{"compound": "[Ti(C3H2O4)2(OH)(H2O)]⁻(aq)", "system": "octahedral, singlet, ligand bound by 4 carboxyl O; ligand, in any protonation state: malonate", "method": "ωB97M-V/SMD//B3LYP-D4 with no outer waters", "Ti IAO atomic charge [e]": 1.49, "mean intrinsic atomic orbital charge per malonate ligand [e]": -1.19, "IAO fragment charge of the hydroxido ligand [e]": -0.30, "q_IAO(H2O ligand) [e]": 0.20, "intrinsic atomic orbital (IAO) charge of the most positive hydrogen [e]": 0.443}
{"compound": "[Ti(H2PO4)(H3PO4)(OH)(H2O)3]²⁺ dissolved in water", "system": "octahedral, singlet, ligand bound by 2 phosphoryl O, protonated at phosphoryl O ×5; ligand, in any protonation state: phosphate", "method": "ωB97M-V/SMD//B3LYP-D4 with no outer waters", "Ti IAO atomic charge [e]": 1.54, "IAO charge on the H2PO4 ligand [e]": -0.31, "IAO charge on the H3PO4 ligand [e]": 0.28, "IAO fragment charge of the hydroxido ligand [e]": -0.15, "average IAO charge per water ligand [e]": 0.22, "intrinsic atomic orbital (IAO) charge of the most positive hydrogen [e]": 0.460}